First-principles data

Formula  System  Functional  Remark  Bader charge of the attacked Si [e]  Bader charge of the leaving O [e]
amorphous porous organosilicate (SiCOH) with a 2:3 molar ratio of methyl groups to silicon (Si27C18O45H54 structural model)  reaction Si-O + HCl → Si-Cl + H-O of one molecule with one Si-O bond, at one 1.62 Å bond picked as typical, with the attacked Si bonded to 3 O and 1 C, and the leaving O to 2 Si at an angle of 150° to the bond, before the molecule comes  r2SCAN+rVV10  the glass is a bond-switching model  3.16  -1.64
amorphous SiO2 with one OH group to six Si (modelled as Si36O75H6)  reaction Si-OH + H2O → Si-OH + H2O of one molecule with one Si-OH bond, at one 1.62 Å bond picked as typical, with the attacked Si bonded to 4 O, and the leaving O to 1 H and 1 Si at an angle of 118° to the bond, before the molecule comes  r2SCAN+rVV10  the glass is a bond-switching model  3.26  -1.46